Calculated properties

Within ωB97X-D3(BJ), the gas-phase ligand-exchange reaction AlH2Cl + BH3 → AlH3 + BH2Cl is found to have a length of the newly formed Al–H bond in the first product of 1.59 Å, a first-product Mayer bond order for the newly created Al–H bond of 0.95 and a q_Hirshfeld(Al) in product 1 of 0.49 e.

Within ωB97X-D3(BJ), the gas-phase protolysis AlH(CH3CH(CH3)O)(CH3) + H2 → AlH2(CH3CH(CH3)O) + CH4 is found to have a length of the newly formed Al–H bond in the first product of 1.58 Å, a first-product Mayer bond order for the newly created Al–H bond of 0.96, a q_Hirshfeld(Al) in product 1 of 0.55 e, a r(H–C) for the bond formed in the second product of 1.10 Å and a Mayer bond order of the second product's new hydrogen–carbon bond of 1.00.